{"formula": "CrSeI", "sg": "Pmmn, orthorhombic", "xc": "r²SCAN+rVV10 fit to orders", "width of the magnon spectrum from mapping the energies of magnetic orders onto a spin model [meV]": 92, "paramagnetic Curie temperature θp by total-energy mapping of magnetic orders [K]": 376, "mean-field Curie temperature from energy mapping [K]": 376, "magnon stiffness by total-energy mapping analysis [meV Å²]": 82}
{"formula": "CrV3O8", "sg": "P-1, triclinic", "xc": "r²SCAN+U fit to orders", "width of the magnon spectrum from mapping the energies of magnetic orders onto a spin model [meV]": 201, "paramagnetic Curie temperature θp by total-energy mapping of magnetic orders [K]": 128, "mean-field Curie temperature from energy mapping [K]": 214, "magnon stiffness by total-energy mapping analysis [meV Å²]": 92}